First-principles data

## adsorbate-free monoclinic HfO2(001) surface, ordered monolayer of the thiol C6H5F9S (R-SH → RS* + H*, R = 1H,1H,2H,2H-perfluorohexyl, H* on a surface anion), molecular coverage 3.79 nm⁻², 1 per periodic cell
rev-vdW-DF2 results
tail gauche bond count: 0 per cell
number of adsorbate–surface bonds averaged over the molecules: 2 per molecule
mean bonding distance between sulfur in the molecule and hafnium in the surface: 2.75 Å

## bare wurtzite ZnO(10-10), ordered monolayer of the phosphonic acid C11H25O4P (R-PO(OH)2 → RPO3H* + H*, R = 11-hydroxyundecyl, H* on a surface anion), 3.98 molecules per nm², 2 per cell
rev-vdW-DF2 results
remark: a proton has passed between the heads, so the equation gives their average form
tail gauche bond count: 0 per cell
number of adsorbate–surface bonds averaged over the molecules: 1.5 per molecule
mean bonding distance between oxygen in the molecule and zinc in the surface: 1.94 Å